Simulation summary

Within r2SCAN+rVV10, Ti on S's site in free-standing monolayer 2H-WS2 (remark: not checked against measurements) is found to have a formation energy when neutral (from hcp Ti and α-S) of 3.14 eV.
Na_Mo point defect in suspended monolayer 2H-MoS2 was studied in HSE06 (remark: a lower bound, as the guest's own compounds aren't counted; not checked against measurements), where its defect formation energy in the neutral charge state, Mo-rich limit, bulk bcc Na as the Na reservoir equals 6.41 eV and its defect formation energy in the neutral charge state, S-rich limit, bulk bcc Na as the Na reservoir equals 3.48 eV.
Within r2SCAN+rVV10, freestanding 2H-WSe2 (monolayer, 2% biaxial compressive strain) with one Se interstitial inside the sheet (remark: the same atoms are lower as another defect; not checked against measurements) is found to have an uncharged defect formation energy with solid selenium as the reservoir of 7.30 eV, an energy of formation when neutral, tungsten-rich environment of 8.09 eV and an energy of formation when neutral, selenium-rich environment of 7.30 eV.
Within HSE06, Sn_Te point defect in suspended monolayer 2H-MoTe2 (remark: not checked against measurements) is found to have a formation energy when neutral (from α-Sn and solid Te) of 2.21 eV.
Within r2SCAN+rVV10, Zr_Mo point defect in suspended monolayer 2H-MoSe2 (remark: not checked against measurements) is found to have an E^f[D^0] with hcp Zr and bcc Mo as reservoirs of -0.76 eV.
Within rev-vdW-DF2, Co on N's site in free-standing monolayer h-BN (remark: depends on the cell's size; a lower bound, as the guest's own compounds aren't counted; not checked against measurements) is found to have an E_f(q = 0), B-rich, μ_Co = μ(hcp Co) of 4.71 eV and an E_f(q = 0), N-rich, μ_Co = μ(hcp Co) of 7.26 eV.